[r2SCAN+rVV10] clean GaAs(110), neutral S atom on As's site, 1.35 nm² cell (remark: this method missed its lab check; may include the trapping of the dopant's carrier): ΔE_seg from layer 6 to the surface layer, negative when the atom prefers the surface layer = -0.94 eV, E(layer 2) − E(layer 6) = -0.46 eV, ΔE_seg from layer 6 to layer 3, negative when the atom prefers layer 3 = -0.25 eV, E_seg(6→4), negative = favourable = -0.23 eV
[HSE06] HfZrO4 in Pc, La on Hf's site next to a vacancy of O, polar orthorhombic phase, Hf and Zr in alternate (001) planes, charge 0, spin 1/2, on the O site with 2 Hf and 1 Zr at a mean 2.11 Å, about C1 symmetry, nucleus: Hf with 6 O at 2.03 to 2.22 Å, 3.6 Å from the atom with the most spin (remark: the isotropic part lacks core polarization): hafnium-177 hyperfine interaction tensor eigenvalue closest to zero = 44.4 MHz, ¹⁷⁷Hf principal hyperfine coupling constant (middle by magnitude) = 46.9 MHz, largest-magnitude principal value of the ¹⁷⁷Hf hyperfine tensor = 70.2 MHz
[rev-vdW-DF2] β-Si3N4(0001) surface terminated with 6.0 NH2 and 6.0 NH per nm², band of the C-O stretch of CO bonded to Ru (the lower in wavenumber of 2 such; one mode per cell) at the reacting site after the step Ru(chd)(CO)3 → Ru(chd)(CO)2* + CO (chd = 1,3-cyclohexadiene), lateral cell size 1.5 nm² (remark: such values missed their lab check in r2SCAN+rVV10; the product may have lower forms): ν̃_harm = 1888 cm⁻¹
[r2SCAN on HSE06 geometries] wurtzite ZnO in P63mc, K on Zn's site, charge 0, spin 1/2, about Cs symmetry, nucleus: Zn with 4 O at 1.95 to 1.98 Å, 3.32 Å from the atom with the most spin (remark: the isotropic part lacks core polarization): isotropic hyperfine coupling constant of ⁶⁷Zn = -4.45 MHz, axial hyperfine parameter b(⁶⁷Zn) (where A∥ = a + 2b) = 0.39 MHz
[PBEsol ΔSCF on r2SCAN geometries] zinc-blende GaP in F-43m, Si on Ga's site next to a vacancy of Ga, charge -2, atom: P with 3 Ga at 2.31 to 2.32 Å, 2.1 Å from the defect (remark: such values missed their lab check, which had only other elements; one k-point can split like atoms by about 0.3 eV): P 2p BE shift vs. pristine crystal = -1.30 eV
[r2SCAN] interstitial Au atom in organosilicate glass (SiCOH) with 25% CH2 bridges, mean over the most stable site of each cell (remark: not checked against measurements; the glass is a bond-switching model): (1+/0) level relative to the valence band maximum = 2.29 eV, (0/1−) level relative to the valence band maximum = 2.32 eV
[r2SCAN] Mo replacing Si at the (113) twin boundary in C54-phase TiSi2, in place of one silicon atom 1.9 Å off the boundary plane, one impurity atom per 0.72 nm², indexed with a < b < c (remark: not checked against measurements): E_seg relative to a substitutional site in bulk TiSi2 (negative if bound) = -1.11 eV
[HSE06 ΔSCF on r2SCAN+rVV10 geometries] chlorine-terminated monoclinic HfO2(-111) with 2.3 terminal and 6.9 bridging Cl atoms per square nanometre, O atom (bonded to C, and to Hf of the surface) of intact adsorbed HCOOH, adsorbed at an areal density of 0.76/nm² (remark: its lab check passed, but had no case like this): BE(O 1s) relative to E_vac of the surface prior to adsorption (single-line experimental calibration) = 538.96 eV, O 1s relative binding energy (substrate line set to zero) = 1.91 eV
[LAK on r2SCAN geometries] amorphous GaZnO_x (Ga/Zn = 1/1), O atom (bonded to 2 Ga and 1 Zn; 3.62 Å from the defect) at an O vacancy (charge 0; the missing O was bonded to 3 Ga; nearest metals Ga at 1.6 Å, Ga at 1.7 Å, Ga at 2.4 Å, Zn at 3.0 Å and Zn at 3.4 Å) (remark: such values missed their lab check; a learned potential made the glass): ¹⁷O QCC (C_Q) = -3.04 MHz
[DD-r2SCAN] GaN, nearest-neighbor Fe_Ga–V_Ga pair, net spin moment: 6 μB for charge -2, 5 μB for charge -3, metastable defect configuration for charge -3 (remark: the spin is unsure): mass-weighted displacement ΔQ between charge states -2 and -3 = 1.66 amu^½ Å, max. atomic displacement, -2/-3 = 0.11 Å
[rev-vdW-DF2//r2SCAN+rVV10] rearranged form of fluorinated α-Al2O3(1-102), with terminal F and bridging F, after adsorbing 6.6 HF per nm², removal of one surface atom as AlF3(g), lateral cell area of 1.22 nm² (remark: not checked against measurements; a rebuilt layer, which a real surface needn't reach; an upper bound): E_rem, lowest value among the sites found, any ligands sourced from the surface = 2.58 eV
[r2SCAN] V_O in a-Ga-Zn-O (Ga:Zn = 5:1) (remark: a learned potential made the glass; not checked against measurements): σ_sites of the minimum single-hop vacancy hopping barrier, q = +2 = 0.35 eV
[RPBE//rev-vdW-DF2] adsorbed HI on chd-precovered (1.9 nm⁻²) Ru(0001), 1.59 nm² cell, chd: 1,3-cyclohexadiene (remark: the same calculation in rev-vdW-DF2 missed its lab check on clean surfaces; an adsorbed state may be short-lived; the clean surface's cell may differ in width): ΔE_ads relative to the clean surface (positive = weaker adsorption) = 0.30 eV
[r2SCAN on HSE06 geometries] AlN, nearest-neighbor B_Al–Sc_Al pair, charge +1, spin 1/2, about Cs symmetry, nucleus: Al with 4 N at 1.86 to 1.89 Å, 1.89 Å from the atom with the most spin, mean of 2 alike: ²⁷Al quadrupolar coupling constant = -4.10 MHz, Voronoi spin population of the atom = -0.002 electrons
[PBEsol] rutile TiO2 with 1 Y for Ti and 1 V for Ti in 16 formula units, lowest arrangement found, stress-free, space group Cm, the ideal rutile cell's axes a ≤ b, single domain at 0 K and fixed strain (remark: the same calculation in r2SCAN+rVV10 missed its lab check; the rutile cell can't hold a distortion that may lower it; the cell is polar, so this may be a frozen ferroelectric's response; its symmetry isn't settled; undoped rutile TiO2 comes out much too soft): large-signal εr (E ∥ c, ±1 MV/cm) = 305, P(1 MV/cm) − P(0) along c in the stiffer sense = 21.91 μC/cm², U_stored (1 MV/cm, E ∥ c, stiffer polarity) = 10.03 J/cm³, ΔPc at 1 MV/cm (E ∥ c, softer sense) = 31.87 μC/cm², electrostatic energy density stored under a field of 1 MV/cm applied in the softer sense of the c axis = 15.54 J/cm³
[ωB97M-V//ωB97X-D3(BJ)] reactant complex of the gas-phase ligand exchange Ta((CH3)3CN)(N(CH3)2)3 + Al(CH3)3 → Ta((CH3)3CN)(N(CH3)2)2(CH3) + Al(N(CH3)2)(CH3)2, 2S+1 = 1 (remark: not checked against measurements): relative enthalpy ΔH at 298 K (isolated reactants taken as zero) = -98.9 kJ/mol
[HSE06] missing O atom with H added, near the boundary of amorphous HfO2 on amorphous SiO2 (model 2), 0.3 Å deep in a-HfO2, measured from interface 1 (remark: one site in one model; not checked against measurements): binding energy of H relative to interstitial H at 3.9 Å into the amorphous SiO2, positive for bound, EF at the a-HfO2 CBM = 0.24 eV
[HSE06-D3(BJ)//r2SCAN+rVV10] β-ZrF4(100) carrying one extra ZrF4 formula unit, reaction Zr(OH)* + 3 F* → ZrF3(OH)(g) at the added Zr atom (originally bonded to 6 F), lateral cell area of 1.54 nm² (remark: not checked against measurements): energy change on desorption of the etch product = 1.79 eV
[binary-encounter-Bethe (BEB) theory on G0W0 levels//ωB97X-D3(BJ)] gaseous Sb(OH)(OiPr)2, name: hydroxodiisopropoxoantimony (remark: this method missed its lab check): peak value of the total electron ionisation cross-section Q_ion = 27.0 Å²
[r2SCAN] HfO2 (polar orthorhombic Pca2₁) doped with Ca on 6.25% of the cation sublattice and charge-balanced by vacancies on 3.12% of O sites, coherent with the (111) plane of the polar phase at +2% biaxial strain, in its own most stable orientation, one SQS supercell (Hf30Ca2O62) (remark: not checked against measurements): shortest pseudocubic lattice parameter = 5.077 Å, intermediate pseudocubic lattice parameter = 5.131 Å, long-axis lattice parameter of the pseudocubic cell = 5.297 Å
[CCSD(T)//ωB97X-D3(BJ)] loss of CF3 from CF3CHFCF3 to give CF3CHF in the gas phase, parent molecule: 1,1,1,2,3,3,3-heptafluoropropane (remark: not checked against measurements): D_0 = 4.02 eV
[DD-r2SCAN + one-dimensional multiphonon theory with HSE06 coupling] beta-Ga2O3, nearest-neighbor Mg_Ga–V_Ga pair, 4-fold O-coordinated Ga site (mean distance 1.84 Å) and 4-fold O-coordinated Ga site (mean distance 1.84 Å), total magnetic moment 2 μB for q = +2 and 1 μB for q = +1 (remark: the same atoms are lower as another defect; the host also self-traps holes; the repulsion is overstated; such values missed their lab check badly, and real capture can be far faster): hole capture cross section by direct multiphonon emission at room temperature for the defect in charge state +1 = 4.1e-20 cm²
[HSE06 at r2SCAN's lattice] 4H-SiC, nearest-neighbor Mg_Si–Sc_Si pair, 4H structure, net charge -1, Cs-symmetric geometry (remark: the ground state's spin is unsure): mean Mg–C distance (defect Mg to 4 C neighbours) = 2.082 Å
[r2SCAN molecular dynamics] Si(100)-(2×1), with one F on each dimer atom, one impact of a neutral 50 eV Ar atom, incident along the normal, aimed at a point 0.1 Å from the middle of the widest gap between the top atoms, on a line that passes 1.89 Å from Si 1.2 Å below the top and 0.15 Å from Si 2.5 Å below the top, slab at 0 K, depths below the host's highest atom, negative above it (remark: one trajectory, not a mean): projectile–nearest-atom separation at 0.8 fs = 3.28 Å, projectile–nearest-atom separation at 5 fs = 2.96 Å, projectile–nearest-atom separation at 9.2 fs = 2.76 Å, projectile–nearest-atom separation at 13.4 fs = 2.70 Å, projectile–nearest-atom separation at 17.6 fs = 2.75 Å, projectile–nearest-atom separation at 21.8 fs = 2.33 Å